Computed values

| Formula | System | Method | Remark | Result |
|---|---|---|---|---|
| NH$_3$ adsorbed on Ni(111) | surface cell area 0.85 nm² | optB88-vdW//rev-vdW-DF2 | not checked against measurements; at best metastable in rev-vdW-DF2 | average binding energy per adsorbate at 7.1 per nm², with negative meaning bound -0.47 eV |
| N(CH$_3$)$_3$ on Al$_3$Sc(111) with mixed Al/Sc termination | surface cell area 1.16 nm² | r²SCAN+rVV10//rev-vdW-DF2 | not checked against measurements | average binding energy per adsorbate at 0.9 per nm², with negative meaning bound -1.10 eV; average binding energy per adsorbate at 1.7 per nm², with negative meaning bound -1.03 eV; average binding energy per adsorbate at 2.6 per nm², with negative meaning bound -0.97 eV; average binding energy per adsorbate at 3.4 per nm², with negative meaning bound -0.93 eV |
| an adlayer of CO on Rh(111) | 1.01 nm² cell | r²SCAN+rVV10//rev-vdW-DF2 | the slab's lower magnetic state isn't used | average binding energy per adsorbate at 12.9 per nm², with negative meaning bound -1.98 eV; average binding energy per adsorbate at 15.9 per nm², with negative meaning bound -1.61 eV |
| an adlayer of CH3 on Ru/Si-terminated CsCl-type RuSi(110) | 0.97 nm² cell | r²SCAN+rVV10//rev-vdW-DF2 | not checked against measurements | average binding energy per adsorbate at 10.3 per nm², with negative meaning bound -1.45 eV |